First-principles data

crystal	space group	system	functional	a-axis lattice thermal conductivity [W m⁻¹ K⁻¹]	phonon thermal conductivity along b [W m⁻¹ K⁻¹]	lattice thermal conductivity along the c axis [W m⁻¹ K⁻¹]
Bi2MgSnO6	R3, no. 146	evaluated at temperature T = 300 K	r2SCAN	3.6	3.6	3.8